Calculated properties

DFT-HSE06 run on diamond cubic Si [Fd-3m], complex of a platinum substitutional and hydrogen at an interstitial site (Pt_Si–H_i), charge 0, spin 1/2, about Cs symmetry, nucleus: Pt with 1 H at 1.62 Å and 4 Si at 2.37 to 2.38 Å, part of the defect and with the most spin (remark: transition-metal guests' couplings missed their lab check; much of the isotropic part may be the PAW potential's error; the orbital term is left out, and may be large) finished: isotropic hfcc for ¹⁹⁵Pt = -266 MHz
RPBE ΔSCF on r²SCAN+rVV10 geometries run on bare cubic TaN(100), distorted, C atom (bonded to 2 O and C, and to N of the surface) of intact adsorbed acetic acid, coverage 0.65 per nm² (remark: not checked against measurements; the thin slab distorts; the surface is metastable, as it has a lower form; the slab is probably too thin, so it may be 0.4 eV off; at best metastable, as a reacted form is lower) finished: chemical shift of the carbon 1s binding energy relative to C with 2 O and one C as neighbours in AcOH vapour after adding the work function of the surface without adsorbate = -3.04 eV
r²SCAN+rVV10 run on Zr(NMe2)4 adsorbed on TiN(111), with a full layer of O in the places of the next N, and H on one O in three, molecular adsorbate, areal density 0.62 nm⁻² (remark: an idealized termination; at best metastable, as a reacted form is lower in r2SCAN+rVV10) finished: adsorption-induced deformation energy of the surface = 0.01 eV, adsorbate strain energy (distortion/interaction analysis) = 0.05 eV, adsorbate-surface interaction energy E_int at the adsorbed geometry = -0.98 eV, dispersion component of the adsorption energy from the nonlocal correlation functional = -0.67 eV
rev-vdW-DF2 run on atomic Cl on the stepped Ir(211) surface, 1.4 Cl atoms/nm², most stable site finished: Cl local vibrational mode (LVM) frequency, lowest of three, host frozen = 65 1/cm, intermediate frequency among the three frozen-host vibrational modes of the chlorine atom = 182 1/cm, Cl vibrational frequency (highest of three modes, frozen lattice) = 276 1/cm
DFT-PBEsol run on Al3Li [Pm-3m], antisite disorder, long-range atomic order 0.74, ordered limit 1, random limit 0 finished: RMS atomic displacement from lattice sites = 0.03 Å, largest principal strain against the perfect crystal at equal volume (in any cell, uncertain by up to 2 points) = 0.4 %
HSE06 (partly with r²SCAN force constants) + T-matrix and Boltzmann transport run on 4H-SiC [P63mc], interstitial B, 4H polytype, charge +1, no free-carrier scattering, 1e20 defects/cm³, averaged over directions (remark: the same calculation in r2SCAN missed its lab check on dopants that give free carriers; the defect's scattering is probably a little low; from a small supercell, whose images affect the defect strongly) finished: thermal conductivity (lattice part, 200 K) = 539 W/m-K, thermal conductivity (lattice part, 400 K) = 197 W/m-K, thermal conductivity (lattice part, 600 K) = 126 W/m-K
DFT-PBEsol run on rock-salt NZr, substitutional silicon on the nitrogen site (Si_N) (remark: not checked against measurements) finished: hydrostatic strain-induced shift in formation energy at ΔV/V = -1.5% = 344 meV, hydrostatic strain-induced shift in formation energy at ΔV/V = +1.5% = -337 meV, change in defect formation energy at -2% biaxial strain in the (001) plane = 776 meV, change in defect formation energy at +2% biaxial strain in the (001) plane = -692 meV, ΔE^f (σ ∥ [100], ε = -1%) = 158 meV, ΔE^f (σ ∥ [100], ε = +1%) = -149 meV
transition-state theory on rev-vdW-DF2//r²SCAN+rVV10 run on α-cristobalite SiO2(101) with single silanols (one OH per surface Si) at 4.9 per nm², reaction O-SiMe3* + GaMe3 → O-GaMe2* + SiMe4 (inhibitor's displacement; following O-H* + SiMe3(NMe2) → O-SiMe3* + HNMe2; the grafted Si is bonded to one O of the surface), 1.63 nm² surface cell (remark: not checked against measurements) finished: log k (base 10, s⁻¹) referenced to the adsorbed state, T = 100 °C = -22.2, log k (base 10, s⁻¹) referenced to the adsorbed state, T = 200 °C = -15.0, log k (base 10, s⁻¹) referenced to the adsorbed state, T = 300 °C = -10.3, log k (base 10, s⁻¹) referenced to the adsorbed state, T = 400 °C = -7.0
RPBE run on O vacancy near the interface of monoclinic-phase HfO2(001) on an amorphous SiO2 layer, 2.2 Å into the amorphous SiO2 from interface 1, total charge 0, reaction: among the atoms of Si-Si + a free H atom, a step that breaks Si-Si and Si-O and forms Si-H (remark: one path at one site in one model; a more direct path may be much lower; not checked against measurements) finished: energy of the transition state relative to the neutral site alone and a free H atom = 0.14 eV
binary-encounter-Bethe (BEB) theory on Hartree-Fock orbitals with an ωB97M-V threshold run on gaseous Ta(OEt)5, name: pentaethoxotantalum (remark: not checked against measurements; Hartree-Fock's electronic state may differ from DFT's) finished: maximum total electron ionization cross section σ_max = 37.6 Å², electron energy at the ionization cross section maximum = 83 eV
HSE06 on r²SCAN geometries run on low-density a-InGaZnO4 (ρ = 5.53 g/cm³), O atom (neighbours Zn at 2.01 Å (which has 5 O), Zn at 2.05 Å (4 O), In at 2.16 Å (5 O), In at 2.16 Å (4 O); 3.52 Å from the defect) at an O vacancy (charge +1; the missing O was bonded to 3 In and 1 Zn; nearest metals In at 1.9 Å, Zn at 2.2 Å, In at 2.5 Å, In at 2.8 Å and In at 2.9 Å) (remark: a learned potential made the glass; this form is never the stable one in HSE06) finished: spin-up minus spin-down s-electron count in the atomic PAW sphere = 0.011 electrons, atomic p spin population (PAW sphere) = 0.067 electrons
optB88-vdW//rev-vdW-DF2 run on C2H4* → 2 CH2* on Si-terminated Mo3Si(110) (remark: the same calculation in rev-vdW-DF2 missed its lab check) finished: reaction barrier measured from the adsorbed reactant = 0.94 eV, ETS − E(gas-phase reactant) = 0.18 eV
transition-state theory on rev-vdW-DF2//r²SCAN+rVV10 run on amorphous Si3N4 with 4.3 NH2 and 4.3 NH per nm², reaction [C6H4N3]* + HfCp(NMe2)3 → NMe2* + [C6H4N3]Hf(C5H5)(NMe2)2 (HfCp(NMe2)3 = (cyclopentadienyl)tris(dimethylamido)hafnium) at a full inhibitor layer of benzotriazole (bound by benzotriazole + NH2* → C6H4N3* + NH3; 3.4 per nm²), less one molecule per cell,, 1.16 nm² cell, gas at 10 Pa (remark: not checked against measurements; its edge-sharing tetrahedra may be unusually reactive; one patch of a glass that a learned potential made; the slab has a lower form; with estimated vibrations) finished: log₁₀ of the net reaction rate per surface site (s⁻¹) at 150 °C, side reactions ignored = -27.1, log₁₀ of the net reaction rate per surface site (s⁻¹) at 250 °C, side reactions ignored = -23.1, log₁₀ of the net reaction rate per surface site (s⁻¹) at 350 °C, side reactions ignored = -20.4
r²SCAN+rVV10 run on single nickel atom on the (111) face of copper, no reaction with the surface (remark: this method missed its lab check) finished: Eb = E_slab + E_atom − E_slab+atom = 3.14 eV
transition-state theory on rev-vdW-DF2//r²SCAN+rVV10 run on Cu2O(100) with 5.6 bridging OH per nm² (a model of copper's native oxide), reaction HfCp(OMe)3 → Hf(C5H5)(OMe)2* + OMe* (with one of the surface's OH pulled off it and onto the Hf, so that the unit has no bond to the surface; HfCp(OMe)3 = (cyclopentadienyl)trimethoxohafnium), 1.43 nm² cell, gas at 10 Pa (remark: this method missed its lab check on sticking probabilities; with estimated vibrations) finished: log k (base 10, k in s⁻¹) for the surface reaction from the adsorbed state at 250 °C = 9.1
ωB97X-D3(BJ) run on gaseous H2NO⁺, singlet, cation of: aminoxyl radical finished: distance between the nitrogen and oxygen atoms = 1.165 Å, r(N-H) (center to ligand) = 1.045 Å, H–N–H angle = 120 °, hydrogen–nitrogen–oxygen angle = 120 °
rev-vdW-DF2 run on the reaction Mo(C6H6)2* → Mo(C6H6)* + C6H6* on Mo(110) precovered with 1.1 C6H6 per nm², 1.75 nm² cell (remark: this method missed its lab check on clean surfaces' barriers; the barrier may be too high, as the path starts above the reactants' lowest state; a lower path, on which other bonds change too, may exist; the path may rise further; any barrier to entering the layer is left out; only an estimate, as no saddle converged) finished: ETS − E(gas-phase reactant) = -0.21 eV
r²SCAN+rVV10 run on wurtzite AlN with 8.33% Mg and 4.17% V on the cation sublattice, cell and ions relaxed to zero stress, single Al42Mg4V2N48 SQS cell finished: clamped static relative permittivity perpendicular to the c axis = 8.44, ε∥(0) for E ∥ c at fixed strain = 10.09
DFT (LDA) run on rutile TiO2 codoped with 1 Y_Ti and 1 Ta_Ti per 16 f.u., lowest-energy arrangement identified, zero stress, space group Cm (No. 8), axes of the ideal rutile cell with a ≤ b (remark: the same calculation in r2SCAN+rVV10 missed its lab check; the rutile cell can't hold a distortion that may lower it; functionals disagree on how polar it is; the cell is polar, so this may be a frozen ferroelectric's response; undoped rutile TiO2 comes out much too soft) finished: polar soft-mode frequency ωSM along a = 28 1/cm, frequency of the soft mode polarized along b = 28 1/cm, soft-mode frequency (E ∥ c) = 40 1/cm, soft-mode dielectric strength normalised to the sum over all polar phonons (E ∥ a) = 0.51, soft-mode fraction of the ionic dielectric constant along b = 0.51, soft-mode dielectric strength normalised to the sum over all polar phonons (E ∥ c) = 0.86
PBEsol ΔSCF on r²SCAN+rVV10 geometries run on clean (001) face of HfO2 in the monoclinic phase, Ti atom (in Cl3Ti; bonded to 3 Cl, and to 2 O of the surface) of reacted TiCl4 (split into Cl3Ti (on Hf and O) and Cl (on Hf)), coverage 0.95 × 10¹⁴ cm⁻² (remark: its lab check passed, but had no case like this; the surface is metastable, as it has a lower form; its calibration, in a metal, may not carry over; other products may be lower; less sure, as electrons probably drifted into a level that the hole pulls down; less sure for a transition metal in a compound) finished: Ti 2p3/2 XPS peak position on a binding-energy scale zeroed at the adsorbate-free surface's vacuum level and calibrated with one measured line = 462.94 eV
scalar-relativistic r²SCAN run on isolated neutral Be–In atom pair, lowest-energy spin-unrestricted solution found finished: Nα − Nβ at R = 0.4 Å = 1, Nα − Nβ at R = 0.45 Å = 1, Nα − Nβ at R = 0.5 Å = 1, Nα − Nβ at R = 0.6 Å = 3, Nα − Nβ at R = 0.7 Å = 3, Nα − Nβ at R = 0.8 Å = 3
B2GP-PLYP-D3(BJ)//ωB97X-D3(BJ) run on the gas-phase dissociation AlF3(C2H4) → AlF3 + C2H4 (remark: not checked against measurements) finished: bond strength (BDE, 0 K) = 0.67 eV
B2GP-PLYP-D3(BJ)//ωB97X-D3(BJ) run on gas-phase electron–P2H4 collision process yielding the PH2PH⁺ fragment ion, a neutral H atom and 2 free electrons, parent molecule: diphosphane (remark: not checked against measurements) finished: thermochemical reaction threshold ΔE(0 K) = 11.12 eV
optB88-vdW//rev-vdW-DF2 run on breakup of an adsorbed H2 molecule into 2 surface-bound hydrogen atoms on the Si-terminated (011) face of IrSi (unit cell edges b < a < c) (remark: the same calculation in rev-vdW-DF2 missed its lab check; the saddle is mainly another motion than the bond's breaking) finished: reaction barrier measured from the adsorbed reactant = 0.43 eV, ETS − E(gas-phase reactant) = 0.36 eV